When NaCdIn3P4 in R3m (temperature: 300) is calculated with Boltzmann equation in PET-MAD, on a structure that the potential relaxed and DFT didn't, the direction-averaged lattice thermal conductivity at 300 K from the phonon BTE with a machine-learning interatomic potential is 1.68 W/(m K), the MLIP-BTE lattice thermal conductivity κL in the best-conducting direction at 300 K is 2.28 W/(m K), the MLIP-BTE phonon thermal conductivity at 300 K, minimised over all directions is 0.49 W/(m K), the κL,max/κL,min at 300 K (MLIP, BTE) is 4.63, the direction-averaged LTC in the isotopically pure limit at 300 K (MLP-based phonon BTE) is 1.69 W/(m K) and the phonon ⟨Γ/ω⟩ at 300 K (MLIP, BTE) is 4.06 %.

We ran DFT-PBEsol on Ru2Ir2BeSi2 in Pnma and found that its heat of formation is -0.6 eV per atom.

When BaSr3In6Ga2Ge15 in R3 (temperature: 300) is calculated with DFT-r2SCAN, the relative weight of four-phonon processes in the scattering of heat-conducting phonons at 300 K (r2SCAN Boltzmann transport) is 9.8 % and the Λ at κ_cum/κL = 0.5 (r2SCAN phonon BTE, 300 K) is 17.5 nm.

When Ta3As2Se in P-62m (spin-orbit: if heavy) is calculated with the Boltzmann equation for a metal (on r2SCAN's electron-phonon coupling, with PBEsol's spin-orbit correction), the intrinsic (phonon-limited) resistivity ρ at 300 K is 19.59 μΩ cm, the phonon-limited resistivity at 300 K along the most conductive direction (r2SCAN, with any spin-orbit correction) is 15.62 μΩ cm, the resistivity anisotropy ρ_max/ρ_min (r2SCAN, with any spin-orbit correction) is 1.44, the electron mean free path λ at 300 K (r2SCAN, with any SOC correction) is 8.8 nm, the electron transport relaxation time τtr at 300 K (Drude model, r2SCAN, incl. any SOC correction) is 15.4 fs and the line resistivity at 8 nm linewidth and 300 K (square cross-section, r2SCAN with any spin-orbit coupling correction) is 26.7 μΩ cm.

We ran DFT-r2SCAN on Zn3Se2S in Cc and found that its heat of formation is -0.9 eV per atom.

We ran r2SCAN+rVV10 on Ca6BiSbN2 in Fm-3m and found that its heat of formation is -1.3 eV per atom.

We ran r2SCAN, with independent particles on WRuB4 in Pmma and found that its extinction coefficient k of the film at 248 nm is 2.47 and its refractive index n of the film at 248 nm is 2.98.

We ran DFT-PBEsol on the (100) facet of Ti4Nb2GaAlH2 in Amm2 and found that its surface energy γ is 2.1 J/m2.

When Na3NbO4 in P2/c is calculated with r2SCAN+rVV10, the magnetic moment is 0.0 Bohr magnetons per atom.

We ran DFT-r2SCAN on Cu3Zn3In in I4mm and found that its heat of formation is 0.0 eV per atom.

We ran DFT-r2SCAN on MnCd2 in Immm and found that its calculated E_gap is 0.0 eV.

In experiments on NiTe (P63/mmc), the formation enthalpy is -38 kJ/mol (298 K). We ran DFT-r2SCAN on NiTe in R-3m and found that its heat of formation is -0.1 eV per atom.

We ran r2SCAN+rVV10 on kesterite Cu2ZnSiTe4 and found that its magnetic moment is 0.0 Bohr magnetons per atom.

When CaY5P2S4 in P-3m1 is calculated with DFT-r2SCAN, the heat of formation is -2.2 eV per atom.

We ran r2SCAN+U on CaYNbVO6 in Pc and found that its calculated E_gap is 1.2 eV.

When the (001) facet of Mo2Tc in P4_2/mmc is calculated with r2SCAN+rVV10, the surface energy γ is 3.4 J/m2.

We ran Boltzmann transport in two models of scattering (r2SCAN's bands fitted to HSE06's, with spin-orbit coupling) on La5Ge3N in P6_3/mcm (temperature: 300, bands: hse06, doping: 20) and found that its two-signed Seebeck coefficient at 300 K is 0.0 μV/K.

When Ti2OTe2 in I4/mmm is calculated with r2SCAN+D4, the heat of formation is -1.7 eV per atom.

We ran DFT-r2SCAN on YGaH in Cmcm and found that its shear modulus is 47 GPa and its Young's modulus is 118 GPa.

When SnGe2I6 in R-3 (carriers: holes) is calculated with DFT-HSE06, the smallest HSE06-calculated vertical energy distance from the hole band to the next band near the VB edge is 0.28 eV.

When Al5Ge3 in Pmma is calculated with DFT-r2SCAN, the K0 is 79 GPa.

When Li5Pd4Pt in P-6m2 (spin-orbit: if heavy) is calculated with the Boltzmann equation for a metal (r2SCAN, scaled by Ziman's formula, with PBEsol's spin-orbit correction), the electron-phonon resistivity at 77 K in the Ziman approximation is 0.58 μΩ cm.

We ran DFT-r2SCAN on Ra2PbTiO6 in P4mm and found that its magnetic moment is 0.0 Bohr magnetons per atom.

When Ta4CoSi in P4/nbm is calculated with DFT-r2SCAN, the cell volume per atom is 16 Å³/atom.

We ran strained cells' levels (r2SCAN, without spin-orbit coupling) on TiFeRhAl in F-43m (temperature: 300, bands: hse06, carriers: electrons, doping: 19) and found that its electron deformation potential is 1.9 eV.

We ran DFT-r2SCAN on Sc4NbV3Ir8Sb8 in C2 and found that its K0 is 161 GPa.

When In3Se2S2 in C2/m is calculated with DFT-r2SCAN, the calculated E_gap is 0.0 eV.

When In2SeS2 in R-3m is calculated with r2SCAN+rVV10, the heat of formation is -0.7 eV per atom.

We ran r2SCAN+rVV10 on LuPtH in P6_3/mmc and found that its shear modulus is 46 GPa and its Young's modulus is 120 GPa.

We ran r2SCAN+rVV10 on the (113) facet of Ge3SiS8 in P-4m2 and found that its surface energy γ is 0.8 J/m2.

When berndtite (SnS2) in P-3m1 is calculated with r2SCAN with the gap of HSE06, with independent particles, the maximum principal long-wavelength index of refraction is 2.71 and the effective single-oscillator energy is 5.8 eV.

When Cs4ZnGa2SnTe8 in Cc is calculated with DFT-r2SCAN, the heat of formation is -0.9 eV per atom.